Computed values

According to r²SCAN+rVV10, a slab model of the orthorhombic Pca21 Hf0.5Zr0.5O2 (101) surface (free-standing, 8 cation layers) (polar axis along c, alternating Hf/Zr layers, 3 F⁻ added to the positive face and 3 F substituted for O on the negative face per 1×2 cell (74 Å²)) (remark: not checked against measurements) has an average bond length d_avg of O coordinated to 3 metal atoms at the surface with positive polarization charge of 2.15 Å and an average net atomic charge (Bader) of oxygen with 3 cation neighbors at the polarization's positive face of -1.32 e. At the r²SCAN+rVV10 level, a slab model of the orthorhombic Pca21 ZrO2 (111) surface (free-standing, 2 cation layers) (polar axis: c, adsorbed H2O: 4 per face, cell area: 46 Å²) (remark: not checked against measurements) shows an average bond length of 3-fold coordinated O at the negative polar surface of 2.12 Å, a mean Bader charge on O atoms coordinated to 3 cations on the negatively poled surface of -1.32 e, an average bond length of 4-fold coordinated O at the negative polar surface of 2.20 Å, a mean Bader charge on O atoms coordinated to 4 cations on the negatively poled surface of -1.35 e, a mean bond distance of OH with 1 neighboring cation at the surface with negative polarization charge of 2.06 Å and a ⟨q_Bader⟩ for OH coordinated by 1 cation on the negative polar face of -0.66 e.